DFT results

cubic NaLiS (F-43m); PBEsol+D3(BJ) (remark: doubtful); m_h* (harmonic average over directions): 0.874 m0
orthorhombic BeZn2S3 (Imm2); LDA; m_h* (harmonic average over directions): 0.441 m0
monoclinic ScSbO4 (P2/c); vdW-DF (remark: doubtful); m_h* (harmonic average over directions): 2.622 m0
rhombohedral YScIn2N4 (R3m); GGA-PBEsol; m_h* (harmonic average over directions): 0.417 m0; G_H: 107.2 GPa; Young's modulus (Voigt–Reuss–Hill average): 268.8 GPa; second-order elastic constant C11: 346.0 GPa; second-order elastic constant C12: 110.1 GPa
Ga2Se5 (I4/m); GGA-PBEsol (remark: doubtful); m_h* (harmonic average over directions): 0.551 m0
rhombohedral CrAlCl6 (R-3); GGA-PBEsol; m_h* (harmonic average over directions): 3.319 m0; G_H: 34.10 GPa; Young's modulus (Voigt–Reuss–Hill average): 80.63 GPa; second-order elastic constant C11: 76.04 GPa; second-order elastic constant C12: 9.55 GPa; second-order elastic constant C13: 30.03 GPa
triclinic Be2Al2Si2P3N3 (P1); r2SCAN+D3(BJ) (remark: doubtful); m_h* (harmonic average over directions): 0.721 m0
cubic Ba2LuPO6 (Fm-3m); r²SCAN (remark: doubtful); m_h* (harmonic average over directions): 1.892 m0
rhombohedral BeZn4S4Te (R3m); r²SCAN; m_h* (harmonic average over directions): 0.323 m0
monoclinic CsRb3I8 (Cm); GGA-PBEsol (remark: doubtful); m_h* (harmonic average over directions): 0.238 m0
cubic TiRuAl2 (F-43m); TASK; m_h* (harmonic average over directions): 0.578 m0
trigonal Hf2SnZrSe8 (P3m1); rVV10 (remark: doubtful: the gap is so narrow that the bands may be inverted); m_h* (harmonic average over directions): 0.473 m0
BaCdSe2O6 (R-3); r2SCAN+D3(BJ); m_h* (harmonic average over directions): 2.663 m0
rhombohedral Cd3Al2Te6 (R3); r²SCAN; m_h* (harmonic average over directions): 0.543 m0
tetragonal PbZn3S4 (I-42m); LDA; m_h* (harmonic average over directions): 0.956 m0
rhombohedral Cd3ZnS2Te2 (R3m); rMS-RPBEl; m_h* (harmonic average over directions): 0.255 m0
Sr3Sc2O6 (I4/mmm); optPBE-vdW; m_h* (harmonic average over directions): 1.340 m0
monoclinic K2CdSiS4 (C2); GGA-PBEsol (remark: doubtful: it relaxed to a cell whose proportions differ from the given one's by over 8%); m_h* (harmonic average over directions): 2.435 m0
MgGeSnS3 (P3m1); GLLB-SC; m_h* (harmonic average over directions): 0.264 m0
rhombohedral Na2SrPbCl6 (R3); GGA-PBEsol (remark: doubtful); m_h* (harmonic average over directions): 8.005 m0
V4Co4SiGe3 (P-43m); TASK; m_h* (harmonic average over directions): 1.284 m0
orthorhombic CsKAgSb (Ama2); r²SCAN (remark: doubtful); m_h* (harmonic average over directions): 1.885 m0
CoIr3Sb4S4 (R3); MS-PBEl; m_h* (harmonic average over directions): 0.456 m0
monoclinic Zr2TiS3H3Cl3 (Cm); optPBE-vdW; m_h* (harmonic average over directions): 0.969 m0
monoclinic Cu2Al2SeSTe2 (C2); r²SCAN; m_h* (harmonic average over directions): 0.400 m0; maximum zone-centre vibrational frequency of the computational cell: 382.5 cm^-1; energy of mixing ΔE_mix (reference states: CuAlSTe and CuAlSeTe, both in space group I212121): -1.552 meV per atom
cubic SnPb3Te4 (Pm-3m); r2SCAN+rVV10 (remark: doubtful: the gap is so narrow that the bands may be inverted); m_h* (harmonic average over directions): 0.029 m0
tetragonal ZnAl2SnSb4 (I-42m); r²SCAN; m_h* (harmonic average over directions): 0.127 m0
monoclinic Ba2La2O2Se3 (C2/m); r2SCAN+D3(BJ)-ATM (remark: doubtful); m_h* (harmonic average over directions): 0.710 m0
tetragonal KAg2PO4 (I-42m); r²SCAN; m_h* (harmonic average over directions): 1.140 m0
monoclinic AlPS3 (C2/m); HLE16 (remark: doubtful); m_h* (harmonic average over directions): 0.837 m0
monoclinic Cs3Rb5Te4 (Pm); LDA; m_h* (harmonic average over directions): 1.038 m0; energy of mixing ΔE_mix (reference states: Cs2Te and Rb2Te, both in space group Pnma): 13.05 meV per atom
rhombohedral Sc2SrSnO6 (R3); MGGAC (remark: doubtful); m_h* (harmonic average over directions): 2.522 m0